We ran r2SCAN on F5ISc2 in Cmmm and found that its ε_STH − ε_VBM is 1.63 eV, its hole self-trapping energy is 0.51 eV and its hole polaron hopping barrier is 0.06 eV.
We ran r2SCAN+rVV10 on TlBaCaY(C2O4)4·8H2O in C2 and found that its ε_STH − ε_VBM is 2.77 eV and its hole self-trapping energy is 1.22 eV.
We ran r2SCAN on O8SiSn6 in P63mc and found that its ε_STH − ε_VBM is 0.77 eV and its hole self-trapping energy is 0.53 eV.
When C2H6ON2 in P21/c is calculated with r2SCAN+rVV10, the ε_STH − ε_VBM is 1.30 eV and the hole self-trapping energy is 0.52 eV.
We ran r2SCAN on Na12Nb4O17 in P1 and found that its ε_STH − ε_VBM is 2.70 eV and its hole self-trapping energy is 1.33 eV.
We ran r2SCAN on Cl8GeH8S8Zn7 in P1 and found that its ε_STH − ε_VBM is 1.94 eV and its hole self-trapping energy is 0.75 eV.
When RbGa3O5 in R-3c is calculated with r2SCAN, the ε_STH − ε_VBM is 2.22 eV and the hole self-trapping energy is 0.94 eV.
When leiteite (zinc metaarsenite) is calculated with r2SCAN+rVV10, the ε_STH − ε_VBM is 1.35 eV and the hole self-trapping energy is 0.39 eV.
When Cs8HN21O in Pmm2 is calculated with r2SCAN, the ε_STH − ε_VBM is 2.40 eV and the hole self-trapping energy is 1.22 eV.
We ran r2SCAN on O4PbRb4 in P-1 and found that its ε_STH − ε_VBM is 1.76 eV and its hole self-trapping energy is 0.67 eV.
We ran r2SCAN+rVV10 on Li29MgZnO(CN2)15(NH2) in Cm and found that its ε_STH − ε_VBM is 1.96 eV and its hole self-trapping energy is 0.97 eV.
When triclinic distrontium divanadate is calculated with r2SCAN, the ε_STH − ε_VBM is 1.69 eV, the hole self-trapping energy is 0.74 eV and the STH level depth on oxygen is 1.69 eV.
When CaHNaO in P4/nmm is calculated with r2SCAN+rVV10, the ε_STH − ε_VBM is 3.87 eV and the hole self-trapping energy is 0.48 eV.
We ran r2SCAN on hafnium titanate (HfTiO4) in P-1 and found that its ε_STH − ε_VBM is 1.58 eV and its hole self-trapping energy is 0.49 eV.
We ran r2SCAN on monoclinic AlGaO3 and found that its ε_STH − ε_VBM is 1.91 eV and its hole self-trapping energy is 0.63 eV.
When PZT 75/25 (Pb4Zr3TiO12) in I4mm is calculated with r2SCAN, the ε_STH − ε_VBM is 1.27 eV and the hole self-trapping energy is 0.45 eV.